Relaxed structures from a DFT study of interstitial Cl at the Frank partial of vacancy type in Si (Fd-3m)

They can include metastable forms and reference structures, such as a clean host or a free molecule. Learned potentials proposed many of the starting structures, and made any amorphous part.

The defect in the dipole's cell (ClSi616, charge -1), relaxed in r2SCAN:
617
Lattice="21.269 -20.057 -2.2998 19.0102 20.057 1.6686 0 0 15.3992" pbc="T T T"
Si 31.867 -7.101 -0.561
Si 34.035 -6.074 -0.581
Si 29.566 -3.749 -0.551
Si 34.047 -3.679 -0.607
Si 36.274 -2.793 -0.631
Si 22.979 -13.411 -0.359
Si 23.003 -11.066 -0.364
Si 29.712 -10.627 -0.449
Si 25.227 -10.226 -0.395
Si 25.233 -7.889 -0.395
Si 20.752 -7.285 -0.359
Si 27.416 -6.978 -0.441
Si 20.753 -4.977 -0.356
Si 27.401 -4.664 -0.422
Si 22.956 -4.199 -0.372
Si 18.617 -1.135 -0.373
Si 18.426 -17.282 -0.331
Si 20.699 -16.535 -0.342
Si 20.725 -14.187 -0.335
Si 16.201 -13.288 -0.289
Si 16.213 -10.931 -0.284
Si 18.493 -10.324 -0.323
Si 18.513 -8.007 -0.334
Si 14.025 -6.87 -0.286
Si 14.046 -4.539 -0.325
Si 16.353 -4.167 -0.343
Si 22.846 -1.912 -0.327
Si 24.973 -1.089 -0.292
Si 11.758 -9.688 -0.173
Cl 29.036 -1.744 -0.247
Si 11.734 -7.307 -0.15
Si 7.353 -6.038 -0.068
Si 24.845 1.177 -0.14
Si 7.39 -3.627 -0.036
Si 9.663 -2.884 -0.043
Si 2.82 -0.383 0.043
Si 27.108 1.459 -0.002
Si 7.314 0.433 0.131
Si 9.55 -0.353 0.242
Si 30.793 0.692 0.978
Si 32.934 -0.367 1.159
Si 32.883 -2.854 1.283
Si 13.194 -1.371 1.278
Si 39.696 -0.382 1.298
Si 37.448 0.39 1.265
Si 30.755 -6.461 1.412
Si 30.799 -4.078 1.389
Si 15.472 -1.14 1.432
Si 32.919 3.733 1.396
Si 32.94 6.136 1.429
Si 26.363 -13.279 1.54
Si 26.388 -10.909 1.528
Si 28.576 -9.929 1.492
Si 28.607 -7.552 1.485
Si 24.119 -7.15 1.54
Si 24.128 -4.817 1.549
Si 26.318 -3.877 1.524
Si 19.653 -1.916 1.55
Si 15.438 1.124 1.53
Si 30.641 3.116 1.468
Si 21.852 -17.293 1.58
Si 24.112 -16.499 1.572
Si 17.313 -14.119 1.628
Si 24.132 -14.139 1.564
Si 19.59 -13.425 1.598
Si 19.62 -11.085 1.598
Si 21.873 -10.322 1.568
Si 21.894 -7.988 1.566
Si 15.115 -7.74 1.633
Si 17.406 -7.235 1.594
Si 17.432 -4.938 1.582
Si 19.652 -4.222 1.571
Si 12.972 -3.654 1.599
Si 21.803 -1.145 1.596
Si 17.545 1.946 1.602
Si 26.248 6.946 1.643
Si 28.521 7.469 1.584
Si 28.503 9.824 1.576
Si 24.074 10.994 1.63
Si 24.089 13.353 1.634
Si 12.838 -10.624 1.732
Si 15.113 -10.082 1.651
Si 26.096 -1.569 1.681
Si 21.706 1.155 1.673
Si 17.359 4.224 1.679
Si 23.938 4.199 1.672
Si 12.776 4.407 1.738
Si 26.231 4.614 1.673
Si 19.557 5.006 1.671
Si 19.544 7.312 1.679
Si 14.99 7.797 1.713
Si 21.781 8.045 1.664
Si 15.021 10.156 1.714
Si 21.795 10.363 1.657
Si 17.247 11.038 1.686
Si 17.276 13.391 1.681
Si 19.53 14.186 1.664
Si 19.559 16.536 1.667
Si 21.832 17.292 1.662
Si 10.658 -6.357 1.801
Si 10.666 -3.943 1.842
Si 23.844 1.924 1.769
Si 12.803 6.782 1.752
Si 10.567 10.558 1.763
Si 8.406 -6.964 1.852
Si 3.972 -3.547 1.913
Si 6.245 -2.799 1.906
Si 3.99 2.794 1.946
Si 10.695 3.132 1.931
Si 6.227 3.648 1.935
Si 6.236 6.039 1.91
Si 8.417 7.031 1.877
Si 6.196 -0.389 2.032
Si 27.682 0.169 1.966
Si 3.958 0.403 1.981
Si 10.572 0.67 2.223
Si 29.759 -0.584 2.777
Si 12.613 -0.128 3.145
Si 34.078 0.416 3.12
Si 34.03 -3.646 3.216
Si 29.605 -3.126 3.182
Si 36.27 -2.789 3.219
Si 36.311 -0.393 3.179
Si 31.89 -7.137 3.328
Si 34.034 -6.056 3.255
Si 34.026 2.836 3.295
Si 36.297 3.571 3.276
Si 29.716 -10.634 3.411
Si 27.48 -6.809 3.41
Si 27.527 -4.424 3.416
Si 16.479 -1.901 3.373
Si 14.226 1.575 3.449
Si 29.616 4.055 3.433
Si 31.868 7.048 3.379
Si 18.431 -17.279 3.525
Si 20.705 -16.528 3.511
Si 20.733 -14.178 3.518
Si 22.99 -13.392 3.493
Si 23.023 -11.04 3.488
Si 18.477 -10.343 3.528
Si 25.253 -10.172 3.456
Si 18.496 -8.024 3.518
Si 25.288 -7.811 3.454
Si 20.735 -7.301 3.495
Si 20.734 -4.994 3.496
Si 14.044 -4.545 3.525
Si 16.351 -4.169 3.506
Si 22.933 -4.218 3.482
Si 22.767 -1.936 3.544
Si 18.626 -1.138 3.468
Si 18.551 1.161 3.53
Si 29.612 6.46 3.452
Si 27.431 10.719 3.51
Si 16.177 -13.322 3.564
Si 16.195 -10.959 3.568
Si 14.022 -6.877 3.564
Si 24.875 -1.12 3.599
Si 20.691 1.935 3.59
Si 27.313 3.704 3.586
Si 13.976 3.858 3.639
Si 20.649 4.242 3.594
Si 16.163 4.813 3.614
Si 22.862 4.967 3.595
Si 16.158 7.14 3.631
Si 22.879 7.267 3.589
Si 25.162 7.796 3.569
Si 18.381 7.993 3.607
Si 25.163 10.139 3.552
Si 18.399 10.326 3.607
Si 13.881 10.868 3.647
Si 20.65 11.102 3.585
Si 13.909 13.243 3.636
Si 20.677 13.44 3.585
Si 16.131 14.133 3.608
Si 22.953 14.149 3.565
Si 16.149 16.498 3.597
Si 18.407 17.298 3.593
Si 11.758 -9.705 3.677
Si 11.731 -7.318 3.699
Si 24.846 1.15 3.705
Si 11.668 7.469 3.69
Si 11.706 9.854 3.686
Si 7.352 -6.033 3.787
Si 7.39 -3.623 3.817
Si 9.663 -2.883 3.808
Si 27.125 1.403 3.843
Si 9.56 6.303 3.801
Si 2.815 -0.382 3.892
Si 0.566 0.388 3.865
Si 7.366 2.867 3.864
Si 9.55 3.876 3.85
Si 7.317 0.434 3.981
Si 9.552 -0.353 4.091
Si 30.73 0.374 4.849
Si 32.963 -0.417 5.018
Si 30.731 -3.891 5.13
Si 32.908 -2.862 5.144
Si 13.202 -1.373 5.127
Si 37.45 0.392 5.121
Si 30.722 -6.336 5.205
Si 39.698 -0.381 5.15
Si 32.879 3.658 5.246
Si 28.576 -9.897 5.332
Si 28.616 -7.506 5.32
Si 15.482 -1.142 5.281
Si 30.609 2.918 5.279
Si 32.912 6.08 5.285
Si 21.855 -17.29 5.432
Si 24.114 -16.494 5.422
Si 24.136 -14.133 5.415
Si 19.585 -13.429 5.448
Si 26.366 -13.267 5.388
Si 19.617 -11.089 5.447
Si 26.394 -10.892 5.375
Si 21.872 -10.321 5.417
Si 21.897 -7.988 5.413
Si 17.396 -7.245 5.446
Si 24.124 -7.142 5.385
Si 17.423 -4.947 5.433
Si 24.132 -4.813 5.394
Si 19.641 -4.229 5.424
Si 26.323 -3.861 5.362
Si 12.972 -3.656 5.448
Si 19.62 -1.922 5.412
Si 15.433 1.122 5.378
Si 17.539 1.944 5.447
Si 28.546 7.382 5.4
Si 28.515 9.766 5.405
Si 17.306 -14.131 5.481
Si 15.103 -10.097 5.502
Si 15.106 -7.752 5.484
Si 26.075 -1.571 5.534
Si 21.761 -1.151 5.467
Si 21.707 1.15 5.52
Si 17.358 4.222 5.528
Si 23.946 4.188 5.516
Si 26.249 4.581 5.512
Si 19.554 5.005 5.52
Si 26.258 6.917 5.481
Si 19.542 7.312 5.528
Si 21.777 8.045 5.513
Si 21.793 10.364 5.506
Si 17.247 11.039 5.536
Si 24.071 10.998 5.477
Si 17.276 13.392 5.53
Si 24.088 13.356 5.483
Si 19.53 14.187 5.513
Si 19.557 16.537 5.517
Si 21.831 17.293 5.513
Si 12.83 -10.648 5.583
Si 10.659 -6.362 5.648
Si 23.851 1.913 5.614
Si 12.777 4.404 5.589
Si 12.804 6.779 5.603
Si 14.991 7.794 5.565
Si 15.023 10.153 5.565
Si 10.58 10.535 5.635
Si 8.411 -6.983 5.691
Si 10.666 -3.945 5.691
Si 8.419 7.026 5.732
Si 3.973 -3.548 5.763
Si 6.244 -2.796 5.755
Si 27.688 0.139 5.819
Si 3.961 0.404 5.826
Si 3.99 2.795 5.796
Si 10.696 3.13 5.782
Si 6.228 3.647 5.787
Si 6.237 6.037 5.763
Si 6.197 -0.388 5.88
Si 10.574 0.668 6.073
Si 29.721 -0.685 6.715
Si 36.313 -0.397 7.033
Si 12.615 -0.13 6.994
Si 34.072 0.396 6.986
Si 31.864 -7.079 7.126
Si 34.035 -6.057 7.102
Si 34.041 -3.659 7.075
Si 29.592 -3.156 7.053
Si 36.276 -2.793 7.072
Si 36.286 3.56 7.129
Si 29.715 -10.618 7.247
Si 16.474 -1.903 7.232
Si 34.013 2.81 7.154
Si 31.857 7.017 7.233
Si 22.989 -13.39 7.342
Si 23.023 -11.039 7.336
Si 25.253 -10.168 7.304
Si 25.289 -7.809 7.3
Si 20.734 -7.304 7.342
Si 27.48 -6.806 7.256
Si 20.734 -4.996 7.344
Si 27.512 -4.426 7.265
Si 22.935 -4.22 7.33
Si 18.618 -1.14 7.336
Si 14.228 1.574 7.301
Si 29.63 3.96 7.284
Si 29.613 6.392 7.292
Si 27.44 10.69 7.341
Si 18.423 -17.282 7.38
Si 20.699 -16.529 7.361
Si 20.731 -14.179 7.368
Si 16.164 -13.336 7.417
Si 16.188 -10.97 7.418
Si 18.471 -10.349 7.377
Si 18.494 -8.029 7.367
Si 14.02 -6.88 7.414
Si 14.042 -4.547 7.375
Si 16.349 -4.171 7.358
Si 22.764 -1.939 7.397
Si 18.541 1.16 7.375
Si 20.679 1.935 7.428
Si 27.318 3.68 7.435
Si 20.649 4.242 7.439
Si 22.864 4.966 7.437
Si 22.881 7.265 7.431
Si 25.165 7.798 7.399
Si 25.165 10.138 7.39
Si 20.65 11.102 7.434
Si 20.677 13.44 7.434
Si 22.953 14.148 7.415
Si 16.147 16.498 7.445
Si 18.406 17.299 7.443
Si 11.757 -9.708 7.523
Si 11.729 -7.321 7.547
Si 24.872 -1.121 7.462
Si 13.977 3.856 7.49
Si 16.164 4.811 7.464
Si 16.159 7.137 7.481
Si 11.674 7.457 7.547
Si 18.382 7.992 7.457
Si 11.718 9.837 7.546
Si 18.399 10.325 7.456
Si 13.882 10.875 7.493
Si 13.908 13.256 7.478
Si 16.133 14.133 7.457
Si 7.354 -6.041 7.627
Si 24.844 1.146 7.559
Si 7.39 -3.628 7.662
Si 9.663 -2.885 7.656
Si 2.825 -0.382 7.737
Si 0.582 0.39 7.708
Si 27.125 1.379 7.699
Si 7.366 2.865 7.714
Si 9.551 3.873 7.702
Si 9.563 6.298 7.653
Si 7.315 0.433 7.831
Si 9.551 -0.355 7.941
Si 30.711 0.315 8.719
Si 32.961 -0.444 8.886
Si 30.739 -3.934 8.984
Si 32.907 -2.886 9
Si 13.193 -1.372 8.977
Si 39.718 -0.382 8.988
Si 37.481 0.392 8.956
Si 30.728 -6.356 9.05
Si 15.472 -1.142 9.134
Si 32.86 3.616 9.111
Si 32.898 6.049 9.141
Si 26.366 -13.268 9.235
Si 26.394 -10.894 9.221
Si 28.577 -9.901 9.176
Si 28.615 -7.514 9.165
Si 24.124 -7.142 9.232
Si 24.131 -4.812 9.244
Si 26.318 -3.858 9.215
Si 15.438 1.123 9.231
Si 30.602 2.835 9.183
Si 28.548 7.368 9.235
Si 28.518 9.754 9.246
Si 21.855 -17.291 9.28
Si 24.114 -16.495 9.27
Si 17.298 -14.14 9.332
Si 24.136 -14.134 9.262
Si 19.578 -13.433 9.297
Si 19.615 -11.092 9.296
Si 21.871 -10.322 9.265
Si 21.897 -7.988 9.261
Si 15.109 -7.748 9.333
Si 17.399 -7.241 9.295
Si 17.429 -4.944 9.283
Si 19.649 -4.227 9.276
Si 12.971 -3.656 9.297
Si 19.641 -1.921 9.272
Si 21.788 -1.15 9.334
Si 17.545 1.945 9.302
Si 26.235 4.616 9.329
Si 26.252 6.941 9.313
Si 24.075 10.99 9.325
Si 24.09 13.35 9.331
Si 12.831 -10.641 9.43
Si 15.105 -10.092 9.35
Si 26.085 -1.562 9.392
Si 21.684 1.15 9.359
Si 23.817 1.92 9.445
Si 17.36 4.222 9.379
Si 23.94 4.193 9.361
Si 12.779 4.399 9.442
Si 19.558 5.005 9.369
Si 19.545 7.312 9.377
Si 14.992 7.795 9.412
Si 21.781 8.044 9.359
Si 15.025 10.155 9.411
Si 21.795 10.362 9.353
Si 17.249 11.037 9.385
Si 17.278 13.39 9.379
Si 19.531 14.186 9.363
Si 19.559 16.536 9.366
Si 21.832 17.292 9.361
Si 8.41 -6.98 9.535
Si 10.658 -6.361 9.496
Si 10.665 -3.945 9.54
Si 12.809 6.772 9.457
Si 10.568 10.573 9.457
Si 3.973 -3.55 9.612
Si 6.245 -2.8 9.603
Si 3.991 2.796 9.645
Si 10.697 3.127 9.632
Si 6.229 3.651 9.635
Si 6.238 6.043 9.609
Si 8.419 7.037 9.575
Si 6.195 -0.39 9.73
Si 27.696 0.153 9.696
Si 3.958 0.404 9.678
Si 10.572 0.667 9.923
Si 29.686 -0.832 10.528
Si 12.612 -0.129 10.845
Si 34.13 0.359 10.827
Si 34.037 -6.074 10.95
Si 34.049 -3.683 10.92
Si 29.545 -3.241 10.886
Si 36.284 -2.797 10.919
Si 36.364 -0.405 10.862
Si 31.865 -7.096 10.976
Si 33.98 2.771 11.025
Si 36.258 3.547 10.984
Si 29.715 -10.629 11.091
Si 25.278 -7.829 11.148
Si 27.463 -6.847 11.103
Si 27.491 -4.484 11.11
Si 16.473 -1.9 11.079
Si 29.606 4 11.144
Si 29.603 6.417 11.15
Si 31.851 7.027 11.077
Si 18.428 -17.284 11.218
Si 20.701 -16.531 11.208
Si 20.731 -14.181 11.214
Si 22.987 -13.396 11.19
Si 23.019 -11.046 11.184
Si 18.478 -10.34 11.225
Si 25.246 -10.183 11.152
Si 18.502 -8.02 11.215
Si 20.742 -7.296 11.191
Si 20.745 -4.988 11.197
Si 14.045 -4.542 11.224
Si 16.352 -4.167 11.207
Si 22.948 -4.213 11.186
Si 18.616 -1.136 11.181
Si 18.552 1.163 11.231
Si 14.229 1.572 11.152
Si 25.167 10.133 11.243
Si 27.438 10.696 11.18
Si 16.166 -13.318 11.264
Si 16.196 -10.955 11.267
Si 14.023 -6.873 11.262
Si 22.816 -1.929 11.265
Si 20.692 1.937 11.287
Si 27.29 3.789 11.264
Si 13.979 3.854 11.341
Si 20.653 4.244 11.29
Si 16.165 4.813 11.314
Si 22.867 4.97 11.287
Si 16.16 7.14 11.331
Si 22.884 7.269 11.281
Si 25.17 7.791 11.255
Si 18.384 7.993 11.307
Si 18.4 10.325 11.306
Si 13.882 10.871 11.339
Si 20.652 11.1 11.284
Si 13.908 13.246 11.322
Si 20.678 13.439 11.284
Si 16.132 14.128 11.305
Si 22.954 14.146 11.263
Si 16.153 16.492 11.295
Si 18.41 17.298 11.292
Si 11.758 -9.696 11.37
Si 11.732 -7.312 11.396
Si 24.939 -1.115 11.351
Si 24.794 1.154 11.385
Si 11.668 7.472 11.386
Si 11.705 9.859 11.377
Si 7.354 -6.041 11.477
Si 7.39 -3.629 11.512
Si 9.662 -2.885 11.506
Si 27.038 1.52 11.465
Si 9.55 3.876 11.548
Si 9.562 6.302 11.496
Si 2.818 -0.383 11.591
Si 0.572 0.389 11.564
Si 7.366 2.865 11.562
Si 7.314 0.433 11.68
Si 9.55 -0.355 11.791
Si 31.023 0.447 11.994
Si 33.026 -0.54 12.683
Si 30.734 -3.958 12.82
Si 13.194 -1.371 12.828
Si 37.462 0.387 12.82
Si 30.723 -6.385 12.905
Si 32.928 -2.934 12.855
Si 39.706 -0.383 12.852
Si 28.578 -9.925 13.023
Si 28.605 -7.548 13.011
Si 15.472 -1.142 12.984
Si 32.83 3.659 12.965
Si 32.899 6.083 12.99
Si 21.854 -17.293 13.129
Si 24.113 -16.499 13.119
Si 24.133 -14.139 13.111
Si 19.589 -13.424 13.143
Si 26.364 -13.278 13.084
Si 19.623 -11.082 13.143
Si 26.389 -10.907 13.07
Si 21.877 -10.316 13.114
Si 21.906 -7.978 13.109
Si 17.409 -7.231 13.144
Si 24.135 -7.132 13.082
Si 17.434 -4.935 13.132
Si 24.16 -4.791 13.098
Si 19.653 -4.22 13.123
Si 26.364 -3.83 13.069
Si 12.971 -3.655 13.148
Si 19.637 -1.915 13.113
Si 15.438 1.122 13.081
Si 28.537 7.42 13.082
Si 28.511 9.788 13.093
Si 17.31 -14.121 13.174
Si 15.119 -10.07 13.199
Si 15.119 -7.731 13.182
Si 26.297 -1.489 13.221
Si 21.781 -1.142 13.169
Si 21.708 1.159 13.222
Si 17.544 1.946 13.152
Si 30.502 3.14 13.186
Si 17.361 4.224 13.228
Si 23.944 4.205 13.216
Si 26.241 4.614 13.222
Si 19.559 5.005 13.219
Si 26.254 6.943 13.186
Si 19.546 7.312 13.227
Si 21.783 8.044 13.21
Si 21.796 10.362 13.204
Si 17.248 11.038 13.235
Si 24.075 10.991 13.175
Si 17.275 13.39 13.23
Si 24.09 13.351 13.181
Si 19.53 14.186 13.213
Si 19.559 16.536 13.216
Si 21.833 17.291 13.211
Si 12.845 -10.606 13.28
Si 10.658 -6.359 13.347
Si 23.847 1.933 13.313
Si 12.777 4.407 13.288
Si 12.803 6.783 13.3
Si 14.991 7.798 13.263
Si 15.021 10.158 13.262
Si 10.567 10.563 13.308
Si 8.409 -6.974 13.39
Si 10.665 -3.944 13.39
Si 27.778 0.464 13.42
Si 8.419 7.029 13.421
Si 3.973 -3.55 13.462
Si 6.245 -2.8 13.453
Si 3.957 0.403 13.528
Si 3.99 2.794 13.494
Si 10.695 3.132 13.48
Si 6.228 3.648 13.483
Si 6.237 6.038 13.456
Si 6.195 -0.39 13.58
Si 10.571 0.67 13.773
Si 30.029 0.928 14.001
Si 34.067 0.399 14.65
Si 36.305 -0.396 14.724
Si 12.612 -0.127 14.695
Si 34.013 2.827 14.839
Si 36.288 3.567 14.82
Si 16.474 -1.899 14.928
Si 31.862 7.075 14.929
Si 14.228 1.576 15
Si 29.581 6.6 15.049
Si 27.436 10.705 15.04
Si 18.552 1.164 15.08
Si 20.692 1.939 15.139
Si 20.651 4.245 15.142
Si 29.586 4.266 15.051
Si 22.865 4.97 15.142
Si 22.882 7.269 15.135
Si 25.165 7.8 15.113
Si 25.165 10.141 15.098
Si 20.652 11.1 15.134
Si 20.677 13.439 15.134
Si 22.954 14.146 15.113
Si 16.152 16.494 15.147
Si 18.409 17.297 15.143
Si 27.318 3.762 15.165
Si 13.977 3.859 15.188
Si 16.164 4.814 15.163
Si 16.159 7.14 15.18
Si 11.668 7.471 15.237
Si 18.383 7.993 15.157
Si 11.705 9.856 15.229
Si 18.399 10.325 15.156
Si 13.879 10.874 15.194
Si 13.904 13.251 15.181
Si 16.13 14.13 15.158
Si 9.559 6.304 15.348
Si 0.573 0.388 15.417
Si 7.365 2.867 15.412
Si 9.549 3.877 15.399
